First-principles data

ordered In0.625Al0.375N (P3m1, trigonal) by PBE → atomic volume 14 Å3/atom
Re1 Te2 (P-3m1, trigonal) by r2SCAN → theoretical band gap 0.0 eV
Ga2 N1 P1 (P-6m2, hexagonal), lattice fixed to that of Al2NP by rVV10 (remark: without LO-TO splitting) → highest-frequency Γ mode without LO–TO splitting 581 1/cm
Ga4Al3N7 (R3m) by PET-MAD-S 1.6 (machine-learned potential) → compression modulus 194 GPa